r2SCAN+rVV10 gives β-MoB (space group Cmcm) a net magnetic moment of 0.0 μB/atom.

r2SCAN+D4 gives the (001) surface of TaRhTe4 (space group Pmn2_1, No. 31) a surface energy of 0.2 J/m2.

r2SCAN gives the (100) surface of Cu2HgSiTe2S2 (space group C2, No. 5) an ionization energy of 4.8 eV.

r2SCAN+D4 predicts that the (0001) surface of ZrNBr (space group R-3m) has an ionization energy of 6.5 eV.

r2SCAN+rVV10 predicts that PbS (space group Pnma, No. 62) has a formation energy of -0.7 eV/atom. Experimentally, PbS (Fm-3m) has a formation enthalpy of -0.5203 eV/atom (298 K).

r2SCAN gives CaCO3 (space group P-1, No. 2) a shear modulus of 29 GPa and a Young's modulus of 77 GPa. When CaCO3 (calcite, R-3c) is measured, the shear modulus is 32 GPa (298 K, polycrystalline average) and the Young's modulus is 84.3 GPa.

an optimally tuned hybrid with spin-orbit coupling gives TlAg7B24O40 (space group P1) a computed band gap of 5.0 eV.

r2SCAN predicts that the (31-3) surface of Ni5Ge3 (space group C2/c, No. 15) (no spin) has a surface energy of 1.6 J/m2.

r2SCAN+rVV10 gives CaHfSb2 (space group R-3m, No. 166) a density of 6.95 g/cm³, an energy above competing phases of -40 meV/atom, a cohesive energy of 4.53 eV/atom and a states at Fermi level of 0.18 per eV per atom.

r2SCAN+rVV10 predicts that Sc5Te3 (space group P63/mcm) has a density of 5.62 g/cm³, an energy above competing phases of 102 meV/atom, a cohesive energy of 4.52 eV/atom and a states at Fermi level of 0.55 per eV per atom.

PBEsol gives W2C (space group Pbcn) a net magnetic moment of 0.0 μB/atom.

r2SCAN gives UNb2O7 (space group Cmcm, No. 63) a shear modulus of 61 GPa and a Young's modulus of 166 GPa.

r2SCAN+rVV10 predicts that Mo2SeS3 (space group P-6m2, No. 187) has a shear modulus of 38 GPa and a Young's modulus of 94 GPa.

r2SCAN gives the (010) surface of SbO2 (space group Pnna, No. 52) an ionization energy of 5.7 eV.

r2SCAN predicts that U2V2O11 (space group P2_1/c, No. 14) has a bulk modulus of 41 GPa.

r2SCAN gives Fe5Ga (space group Cmmm) a density of 7.99 g/cm³, an energy above competing phases of 23 meV/atom, a cohesive energy of 4.42 eV/atom and a states at Fermi level of 0.51 per eV per atom.

r2SCAN+rVV10 gives stibioclaudetite (SbAsO3) a density of 5.12 g/cm³, an energy above competing phases of -15 meV/atom and a cohesive energy of 4.27 eV/atom.

r2SCAN gives the (110) surface of PrRhSi2 (space group Cmcm, No. 63) a work function of 3.0 eV.

G₀W₀@r2SCAN predicts that Sc3Si6N11 (space group P4bm, No. 100) has a computed band gap by G0W0 of 4.25 eV.

r2SCAN predicts that L12 GdAl3 has a formation energy of -0.4 eV/atom.

r2SCAN predicts that Hg16Cd15AuO16Se16 (space group P1, No. 1) (remark: the magnetic order is undecided) has a net magnetic moment of 0.0 μB/atom.

r2SCAN predicts that CeRhIn5 (space group P4/mmm, No. 123) has a formation energy of -0.6 eV/atom.

r2SCAN predicts that the (010) surface of Y2AuS (space group Cmcm, No. 63) has a surface energy of 0.8 J/m2.

r2SCAN gives the (011) surface of MnFe14Al (space group Cmmm, No. 65) a surface energy of 2.2 J/m2.

r2SCAN+rVV10, against HSE06's band edges gives Si(Se) in Cd4SeS3 (space group Pmn2_1, No. 31) a defect's donor level, below the conduction-band bottom of 1.11 eV, a defect's acceptor level, above the valence-band top of 1.34 eV and a defect's deepest level, from the nearer band edge of 0.93 eV.

r2SCAN+rVV10 predicts that the (001) surface of HfAu3 (space group Pmmn) has a work function of 4.7 eV.

derived from HSE06, and from the study of a defect (r2SCAN, against HSE06's band edges) predicts that Be(Al) in YAl3N4 (space group Cm, No. 8) has a distance of the dopant's acceptor level from the nearer band edge of 1.18 eV.

r2SCAN predicts that Nd11Ni4In9 (space group Cmmm, No. 65) (remark: 4f moments left out) has a net magnetic moment of 0.0 μB/atom.

r2SCAN+U (on a learned potential's structures, which DFT didn't relax again where its forces were small, with any size correction from that potential's own relaxations) predicts that CoSn(BO3)2 (space group R-3, No. 148) has a migration barrier for interstitial Cu along the easiest path of 0.534 eV.

LDA gives orthorhombic MnAl6 a volume of 15 Å³/atom.

r2SCAN+rVV10 gives Pt2SnTe3 (space group P-3m1) a net magnetic moment of 0.0 μB/atom.

r2SCAN predicts that Y4TlInSe2 (space group P-6m2) has a bulk modulus of 67 GPa.